DFT results

Crystal  Space group  System  Theory  Remark  Result
zinc-blende ZnS  F-43m  Au on Zn's site, in its lowest form at each charge  DFT (r2SCAN)  the spin is unsure; not checked against measurements  transition level above valence band (+1/0) 0.03 eV; pressure coefficient of the transition level's height above the valence band (+1/0) -9 meV/GPa; pressure coefficient of the transition level's depth below the conduction band (+1/0) 68 meV/GPa
pristine (-111) facet of m-ZrO2  -  N atom (bonded to 2 C and Hf) of intact adsorbed HfCp(NMe2)3, coverage 0.75 × 10¹⁴ cm⁻²  r2SCAN ΔSCF on r2SCAN+rVV10 geometries  not checked against measurements  core-level N 1s binding-energy shift (relative to N bonded to 2 C and Hf in gaseous HfCp(NMe2)3, a mean over 3 such atoms) -0.38 eV; initial-state part of the N 1s shift (relative to N bonded to 2 C and Hf in gaseous HfCp(NMe2)3, a mean over 3 such atoms) 0.74 eV; final-state (screening) part of the N 1s shift (relative to N bonded to 2 C and Hf in gaseous HfCp(NMe2)3, a mean over 3 such atoms) -1.12 eV
amorphous indium gallium oxide with an atomic In:Ga ratio of 1:2  -  Ga atom (bonded to 4 O; 3.70 Å from the defect) at an O vacancy holding one H (charge +1; as H on metal; the missing O was bonded to 3 Ga; nearest metals Ga at 1.7 Å, Ga at 1.9 Å, Ga at 2.2 Å, In at 3.2 Å and Ga at 3.7 Å)  LAK on r2SCAN geometries  such values missed their lab check; a learned potential made the glass; includes a lasting rearrangement of the glass  quadrupole coupling C_Q of ⁷¹Ga -18.5 MHz
neutral Si–N hydrolysis of SiF3-NHSi(NH2)3 (Si3N4 cluster model) in water  -  associative route in pure H₂O, 3 explicit waters in addition to the reactants  r2SCAN-D4/SMD//B3LYP-D4  this method missed its lab check; ωB97M-V's Si-N barriers are far below those from measured etch rates  Gibbs energy barrier at 25 °C (largest rise from the reactants or any minimum reached first) 42.9 kJ/mol; log10 of the Eyring rate per bond in s⁻¹ (25 °C, in pure water) 5.3
hydroxylated α-Al2O3(0001) with a bridging OH density of 15.3 nm⁻²  -  band of the antisymmetric Al-O stretch of OH bonded to two Al (mixed with the bend of OH bonded to two Al; one mode per cell) at the reacting site before the step O-H* + (O)2HfCl2* → (O)3HfCl* + HCl (earlier: HfCl4 binds at O-H and loses Cl as HCl, then the grafted group loses Cl as HCl to another O-H), simulation cell of 1.4 nm²  r2SCAN+rVV10  not checked against measurements; less sure, as it couples to atoms that were held  infrared intensity (per cell, field normal to the surface) 1.8 km/mol
Ru(0001) with a (2×2) O adlayer at quarter-monolayer coverage in hcp hollows  -  band of the symmetric C-H stretch of CH3 bonded to Pt (3 modes per cell) at the reacting site after the step Pt(MeCp)Me3 → C9H15Pt* + H* (Pt(MeCp)Me3 dissociates at a C-H bond of the ring's methyl), simulation cell of 1.0 nm²  r2SCAN+rVV10  the product may have lower forms  mean length of the stretching bonds 1.093 Å; Cartesian force constant between the bond's two atoms (along the bond) 30.3 eV/Å²
pristine (001) facet of m-HfO2  -  surface Hf atom (bonded to 4 O, and to O and F of the adsorbate; 0.8 Å below the adsorbate-free surface's top heavy atom) beside intact adsorbed hexafluoroacetylacetone (enol), coverage 0.95 × 10¹⁴ cm⁻²  r2SCAN ΔSCF on r2SCAN+rVV10 geometries  its lab check passed, but had no case like this; the surface is metastable, as it has a lower form; at best metastable, as a reacted form is lower; a bond of the surface opens; less sure for a transition metal in a compound  core-level Hf 4f7/2 binding-energy shift (relative to the substrate's own line) 0.32 eV; initial-state part of the Hf 4f7/2 shift (relative to the substrate's own line) 0.10 eV; final-state (screening) part of the Hf 4f7/2 shift (relative to the substrate's own line) 0.22 eV
B4 zinc monoxide  -  As-on-Zn substitution (As_{Zn}), net magnetization 0 μB (q = +3), 1 μB (q = +2)  DD-r2SCAN  one charge is never the lowest (negative U); such values missed their lab check  relaxation energy (charge +3, from the geometry of charge +2) 1.79 eV; Huang Rhys factor (charge +3, from the geometry of charge +2) 37; effective phonon energy (charge +3, along the +3/+2 configuration coordinate) 47 meV; effective phonon energy (charge +2, along the +3/+2 configuration coordinate) 34 meV; emission width at 0 K (hole capture at charge +2) 0.67 eV